optB88-vdW//r2SCAN+rVV10 predicts that the reaction MoOCl4 → MoOCl3* + Cl* at a full inhibitor layer of pyridine (bound by pyridine → C5H4N* + ½ H2; 4.6 per nm²) on Mo (110), bare (supercell area of 1.54 nm²) (remark: not checked against measurements; a higher saddle may lie on the way; the top may be a constrained point on the way into the layer) has an ETS − E(separated reactants) of -0.39 eV.
LAK on r2SCAN geometries predicts that β-Ga2O3 (C2/m) with Si on 4.17% of the Ga sites (1.6×10²¹ cm⁻³) (periodic array of neutral dopants, site beside 4 O, at the undoped r2SCAN lattice, site symmetry m, no spin-orbit coupling) (remark: the same calculation in HSE06 missed its lab check) has a theoretical Δ(EC − EV) of the pristine host with the same density n of jellium-compensated electrons of -0.009 eV, a blue shift of the absorption edge of the undoped host at the same electron concentration in jellium of 1.345 eV, an electron effective mass from the plasma frequency (undoped host in jellium, same n) of 0.482 m_0 and a bare plasma energy of the jellium-doped host at the same electron density of 2.13 eV.
RPBE-D3//r2SCAN+rVV10 predicts that Cl2 on H-terminated Si(110), all top-layer Si dangling bonds capped by H (coverage 0.80 per nm², reacted: split into 2 × Cl (on Si), 1 Cl-Cl bond opened) (remark: not checked against measurements; other products may be lower) has an E_ads for reactive adsorption from the gas phase (negative if exothermic) of -2.98 eV.
DLPNO-CCSD(T)/CBS//B3LYP-D4 plus ωB97M-V/SMD solvation predicts that the aqueous reaction H2O2 + SiH(OSiH3)3 → Si(OOH)(OSiH3)3 + H2 (undissociated molecules at 1 mol/L in pure water, no explicit solvent) (remark: checked against only a few measurements) has a ΔG_rxn at 25 °C of -61.0 kJ/mol.
ωB97M-V//ωB97X-D3(BJ) predicts that the gas-phase dissociative ionization e⁻ + CrF2 → CrF⁺ + F + 2 e⁻ (remark: not checked against measurements) has a reaction threshold energy from thermochemistry at 0 K of 13.11 eV.
r2SCAN+rVV10//rev-vdW-DF2 gives the reaction Ti(CH3C(CH2)CH3)I3* → TiI3* + CH3C(CH2)CH3* on Al-terminated Al3Ti(110) (remark: the same calculation in rev-vdW-DF2 missed its lab check; may include the slab's own magnetism; the saddle has no imaginary mode on a rigid slab) an ETS − EIS, with the adsorbed reactant as initial state of 0.24 eV.
transition-state theory on CCSD(T)//PBE0-D3(BJ) predicts that the gas-phase reaction SiMe(NMe2)3 + NH3 → SiMe(NH2)(NMe2)2 + HNMe2 (remark: not checked against measurements; the barrier from the reactants' complex may be much higher) has a log10 k_eff (s⁻¹) per molecule at 100 Pa co-reactant pressure and 200 °C of -15.5, a log10 k_eff (s⁻¹) per molecule at 100 Pa co-reactant pressure and 300 °C of -12.4 and a log10 k_eff (s⁻¹) per molecule at 100 Pa co-reactant pressure and 400 °C of -10.3.
r2SCAN+rVV10 gives HBr on hydroxylated m-HfO2 (-111) with 2.3 on-top OH, 2.3 bridging OH and 2.3 co-adsorbed H2O molecules per nm² (coverage 0.76 × 10¹⁴ cm⁻², molecular state) (remark: at best metastable, as a reacted form is lower in r2SCAN+rVV10) an E_def(surface) of 0.05 eV, an E_def(adsorbate) of 0.00 eV, an interaction energy between the deformed adsorbate and the deformed surface of -0.49 eV, an adsorption energy contribution from nonlocal vdW correlation of -0.19 eV, a ΔZPE of adsorption of 0.04 eV and a highest harmonic vibrational frequency of the adsorbate of 2578 cm-1.